Calculated properties

gas-phase dissociation PhCN → C7H4N (SMILES N#Cc1[c]cccc1) + H, parent molecule: benzonitrile
functional: r2SCAN-D4//ωB97X-D3(BJ)
remark: not checked against measurements
D_0: 4.63 eV

atomic Br adsorbed on Mo(321)
functional: detailed balance with unit sticking on rev-vdW-DF2
remark: this method missed its lab check on binding energies
log10(k_des/s⁻¹) at 200 °C: -30.6
log10(k_des/s⁻¹) at 300 °C: -22.8
log10(k_des/s⁻¹) at 400 °C: -17.4

hexagonal wurtzite AlN containing yttrium on 25% of cation sites, arranged as whole columns along [0001], fully relaxed Al36Y12N48 supercell
functional: r2SCAN+rVV10
remark: not checked against measurements
a-axis length: 3.283 Å
lattice parameter c: 5.108 Å

PbSe (Fm-3m), slip by 1/2[1-10] on (110)
functional: DFT-r2SCAN
remark: not checked against measurements; the crystal is soft or unstable, so it depends on the cell's height
unstable stacking energy, atoms relaxed only perpendicular to the fault plane: 355 mJ/m²
position of the unstable stacking fault as a fraction of the slip vector (normal relaxation only): 0.5
τ_max (relaxed only along the normal): 3.35 GPa

H-transfer step from adsorbed CH3C(CH)CH2 to the Ru(10-15) surface, CH3C(CH)CH2* → CH2C(CH)CH2* + H*
functional: optB88-vdW//rev-vdW-DF2
remark: not checked against measurements
reaction energy E_rxn, non-interacting separate adsorbates: -0.59 eV

underdense amorphous InGaZnO4 of density 4.75 g/cm³, In atom (neighbours O at 2.11, 2.11, 2.12 and 2.13 Å; H at 1.89 Å; nearest metal Zn at 3.09 Å; 1.89 Å from the defect) at an O vacancy holding one H (charge 0; as H on metal; the missing O was bonded to 2 In and 1 Ga; nearest metals Ga at 1.7 Å, In at 1.9 Å, Ga at 3.3 Å, In at 3.4 Å and Zn at 3.7 Å)
functional: HSE06 on r2SCAN geometries
remark: a learned potential made the glass; this form is never the stable one in HSE06
s contribution to the local spin moment in the PAW sphere: 0.004 electrons
n_p↑ − n_p↓ within the atomic PAW sphere: 0.003 electrons
n_d↑ − n_d↓ in the atom's PAW sphere: 0.001 electrons

pseudomorphic Nb overlayer on W(100)
functional: DFT-PBEsol
remark: the same calculation in r2SCAN+rVV10 missed its lab check on wetting; the program warned about an electronic state
per-atom atomization energy of the first adsorbed monolayer, to free atoms and the bare substrate: 8.58 eV

pair of neutral Cl and Bi atoms in vacuum, lowest state identified, spin-unrestricted SCF
functional: scalar-relativistic r2SCAN
⟨S²⟩ value at R = 1.3 Å: 2.01
⟨S²⟩ value at R = 1.4 Å: 2.01
⟨S²⟩ value at R = 1.5 Å: 2.01
⟨S²⟩ value at R = 1.6 Å: 2.01
⟨S²⟩ value at R = 1.8 Å: 2.01
⟨S²⟩ value at R = 2 Å: 2.01

deprotonation of [SnF(OH)3(H2O)2] to [SnF(OH)4(H2O)]⁻ and H⁺ in aqueous solution
functional: LC-ωPBE-D3(BJ)/SMD//B3LYP-D4 with no outer waters and a literature proton hydration energy
remark: the same calculation in ωB97M-V/SMD missed its lab check; the method's mean absolute error on like measurements is 4.1 log units
−log K_a at 25 °C: 6.0

anatase TiO2 with 2 Al for Ti and 1 O vacancy in 8 formula units, lowest arrangement found, (001) film at -2% biaxial strain, space group P-1, the ideal anatase cell's axes a ≤ b, single domain at 0 K and fixed strain
functional: DFT-PBEsol
remark: the same calculation in r2SCAN+rVV10 missed its lab check; the anatase cell is partly reconstructed; functionals give different forms of the anatase cell; its symmetry isn't settled
mean zero-frequency dielectric permittivity ε(0): 19.1
static relative permittivity along the film normal: 18.9
static dielectric constant ε_0 in the a direction: 16.6
static permittivity in the b direction: 21.7
static relative permittivity along the c axis: 19.0

vacuum-separated HfO2 (100) slab containing 6 cation layers and constructed from the monoclinic structure (space group P21/c), NH-for-O exchange at a coverage of 1 per 27 Å² on each surface
functional: r2SCAN+rVV10
remark: not checked against measurements
average bond distance in metal layer 1 counting inward from the surface (mean of top and bottom): 2.089 Å
average bond distance in metal layer 2 counting inward from the surface (mean of top and bottom): 2.130 Å
average bond distance in metal layer 3 counting inward from the surface (mean of top and bottom): 2.126 Å

O vacancy in amorphous In–Ga–Zn–O with a cation ratio In:Ga:Zn of 1:1:2, S3 (162-atom structural model)
functional: HISS
remark: a learned potential made the glass; not checked against measurements
+2/0 transition level depth below the conduction band edge, from the global-minimum site of each charge state: -0.02 eV

beta-Ga2O3 (C2/m), C on O's site, on the O site with 3 Ga neighbours at a mean 1.91 Å, net spin 1 μB at charge +3 and 0 μB at charge +2, in a metastable form at charge +3
functional: DFT-HSE06
remark: it has rearranged away from the named sites; one charge is never the lowest (negative U); from an extrapolated curve; such barriers missed their lab check, and real ones can be far lower
classical barrier for electron capture at charge state +3 (configuration-coordinate diagram): 0.21 eV

t-Hf0.5Zr0.5O2:In (P42/nmc) with 12.5% In on the cation sublattice and 3.12% charge-compensating V_O on the O sublattice, relaxed lattice parameters and positions (zero stress), one Hf14Zr14In4O62 SQS, no configurational averaging
functional: DFT (LDA)
remark: the same calculation in r2SCAN+rVV10 missed its lab check; the cell is held, and may deform if free; linear only in small fields; functionals disagree widely
orientationally averaged static dielectric constant, clamped cell: 42.3
lowest principal static dielectric constant at constant strain: 21.1
intermediate principal value of the clamped static dielectric tensor: 49.6
maximum principal value of the clamped static dielectric tensor (constant strain): 56.4

amorphous In-Ga-Zn oxide (In:Ga:Zn = 1:3:2), O atom (bonded to 1 In and 2 Zn at 1.94 to 2.10 Å), defect-free, quenched sample 1
functional: LAK on r2SCAN geometries
remark: such values missed their lab check; a learned potential made the glass
¹⁷O NMR quadrupolar coupling parameter C_Q: 2.83 MHz

transition state of the gas-phase ligand exchange Cu(iPr-amd) + SiH2Cl2 → CuCl + SiH2ClN(C(CH3)(NCH(CH3)2))(CH(CH3)2), singlet path; iPr-amd: N,N'-diisopropylacetamidinate
functional: ωB97X-D3(BJ)
incipient Si–N bond distance: 2.60 Å
Mayer bond order of the incipient Si···N bond: 0.22

Co at the Σ9 (111)/(-1-15)[1-10] asymmetric tilt grain boundary in fcc Cu, solute coverage of 1.0 nm⁻²
functional: RPBE
remark: the same calculation in r2SCAN missed its lab check; a lower structure may exist; the solute's site lies off the boundary plane
segregation energy at the most favorable segregation site, referenced to the lowest-energy bulk Cu site (negative means segregation is favorable): 0.03 eV

reaction CH3C* → CH3* + C* on Si-terminated HfSi(210) (axes b < c < a)
functional: RPBE//rev-vdW-DF2
remark: not checked against measurements; the surface itself rearranges
reaction energy E_rxn, non-interacting separate adsorbates: 1.44 eV

silicon-doped HfO2 in the polar Pca2_1 phase, Si on 9.38% of cation sites, relaxed lattice parameters and positions (zero stress), one Hf29Si3O64 SQS, no configurational averaging
functional: HSE06 on r2SCAN+rVV10 geometries
remark: not checked against measurements; the polar phase is strongly distorted
calculated band gap E_g (counting any defect levels): 6.17 eV

hydroxylated α-Al2O3(0001) (15.3 bridging OH/nm²), Si atom (in C2H7OSi; bonded to O and 2 C, and to O of the surface) of the adsorbed product of the step O-SiMe2(NMe2)* + H2O → O-SiMe2(OH)* + HNMe2 (earlier: SiMe2(NMe2)2 binds at O-H and loses NMe2 as HNMe2), at a coverage of 0.73/nm²
functional: PBEsol ΔSCF on r2SCAN+rVV10 geometries
remark: not checked against measurements; the product may have lower forms
Si 2p3/2 core-level shift (CLS) referenced to Si with 2 N and 2 C bonded neighbours in an isolated SiMe2(NMe2)2 molecule: -0.54 eV

β-Si3N4(0001) with surface densities of 6.0 NH2/nm² and 6.0 NH/nm², etch step (*N)2SiF2 + CH2F2(g) → (*N)SiF3 + *N(CH2F) (CH2F2 breaking the Si-N back bond; once the site has reacted with 1 HF; the site also has a dative bond to *NH2), simulation cell with a 1.50 nm² cross-section parallel to the surface
functional: rev-vdW-DF2//r2SCAN+rVV10
remark: not checked against measurements
initial-state adsorption energy E_ads (negative values indicate binding): -0.34 eV
reaction energy referenced to the separated reactants: 0.04 eV

gaseous ZrCl2(NMe2)2⁺, doublet, cation of: dichlorobis(dimethylamido)zirconium
functional: ωB97X-D3(BJ)
Hirshfeld atomic charge of Zr: 0.74 e
Hirshfeld (stockholder) charge of each Cl atom: -0.14 e
minimum Hirshfeld charge of any NMe2 ligand: 0.12 e
highest sum of Hirshfeld atomic charges within one dimethylamido ligand: 0.42 e
Zr Hirshfeld spin population: -0.04
spin population (Hirshfeld) of each chlorine atom: 0.00

bare W(110) surface, reaction SiH3(NSi2H6) → SiH2(NSi2H6)* + H* at a full inhibitor layer of (dimethylamino)trimethylsilane (bound by SiMe3(NMe2) → SiC5H14N* + ½ H2; 2.0 per nm²), less one molecule per cell,, 1.48 nm² surface unit cell, gas-phase pressure of 10 Pa
functional: transition-state theory on optB88-vdW//r2SCAN+rVV10
remark: not checked against measurements; assumes that the H is carried off; with estimated vibrations
log10 of the site-normalized net reaction rate in s⁻¹ at 150 °C, with competing channels neglected: 4.4
log10 of the site-normalized net reaction rate in s⁻¹ at 250 °C, with competing channels neglected: 4.3
log10 of the site-normalized net reaction rate in s⁻¹ at 350 °C, with competing channels neglected: 4.3

gas-phase dissociation InH(NMe2)2⁻ → In(NMe2)2 + H⁻
functional: ωB97M-V//ωB97X-D3(BJ)
remark: not checked against measurements
dissociation energy at 0 K: 2.83 eV